DFT results

Q: What does r2SCAN give for SrCu3Si2 in #191 (keeping the SrPt3Si2 lattice)?
A: The resistivity at 300 K is 28.6 μΩ cm.

Q: What does PBEsol give for Hf2CN in #59?
A: The resistivity at 300 K is 10.5 μΩ cm.

Task: estimate the PBEsol result for NbVB4 in Pmmm (1 + 1 superlattice).
Answer: resistivity at 300 K 14.3 μΩ cm

Q: What does r2SCAN give for Pt3Au in #123?
A: The resistivity at 300 K is 14.3 μΩ cm.